First-principles data

| Formula | Symmetry | System | Functional | Site spin magnetisation (Voronoi-cell integration) [electrons] |
|---|---|---|---|---|
| diamond cubic Si | Fd-3m | Zn on Si's site, charge -1, spin 1/2, about Cs symmetry, nucleus: Si with 4 Si at 2.35 to 2.36 Å, 5.98 Å from the atom with the most spin | r2SCAN on HSE06 geometries | 0.023 |